Relaxed structures from a DFT study of the gas-phase oxidative addition Pt(CH3)2 + SiHCl3 → PtH(SiCl3)(CH3)2

They can include metastable forms and fragments. Learned potentials proposed many of the starting structures.

A free molecule (2 C, 3 Cl, 7 H, 1 Pt and 1 Si atoms, singlet), relaxed in ωB97X-D3(BJ):
14
pbc="F F F"
Pt -0.758 -0.127 0.197
C 0.394 -0.002 -1.456
H 0.427 1.036 -1.813
H -0.057 -0.657 -2.215
H 1.402 -0.358 -1.204
C -0.512 -2.166 0.18
H -1.181 -2.614 -0.577
H 0.514 -2.5 -0.034
H -0.804 -2.563 1.171
Cl -0.832 2.152 2.847
Si 0.151 1.75 1.103
Cl 0.496 3.491 0.091
Cl 2.025 1.107 1.625
H -1.266 1.451 0.084

An intermediate (2 C, 3 Cl, 7 H, 1 Pt and 1 Si atoms, singlet), relaxed in ωB97X-D3(BJ):
14
pbc="F F F"
Pt 0.228 -0.279 -0.158
C -0.775 -0.121 -1.924
H -1.595 0.611 -1.866
H -1.19 -1.108 -2.188
H -0.084 0.195 -2.724
C 0.576 1.717 -0.215
H 0.087 2.174 0.659
H 1.662 1.892 -0.158
H 0.18 2.174 -1.131
Cl -1.421 -0.631 2.954
Si 0.132 -1.319 1.864
H 1.245 -0.279 1.259
Cl 1.385 -2.257 3.157
Cl -0.429 -2.769 0.47

The reactants' complex (2 C, 3 Cl, 7 H, 1 Pt and 1 Si atoms, singlet), relaxed in ωB97X-D3(BJ):
14
pbc="F F F"
Pt -0.427 -0.394 -0.078
C 0.506 -0.256 -1.857
H -0.249 -0.283 -2.66
H 1.191 -1.108 -1.983
H 1.073 0.683 -1.942
C -1.276 1.396 -0.443
H -1.854 1.719 0.437
H -0.52 2.159 -0.682
H -1.96 1.299 -1.303
Cl -1.251 -0.465 2.341
Si 0.781 -0.841 1.965
H 1.724 0.278 1.846
Cl 1.361 -1.728 3.727
Cl 0.9 -2.459 0.631

A free molecule (2 C, 3 Cl, 7 H, 1 Pt and 1 Si atoms, singlet), relaxed in ωB97X-D3(BJ):
14
pbc="F F F"
Pt -0.045 -0.403 0.679
C -1.08 -1.944 -0.199
H -0.495 -2.878 -0.121
H -2.029 -2.089 0.353
H -1.322 -1.784 -1.26
C 1.128 -0.291 -0.961
H 1.913 0.462 -0.813
H 0.498 -0.031 -1.822
H 1.572 -1.286 -1.105
Cl 1.496 3.109 0.797
Si -0.113 1.857 0.92
Cl -1.171 2.266 2.619
Cl -1.292 2.419 -0.659
H 0.94 0.592 1.572
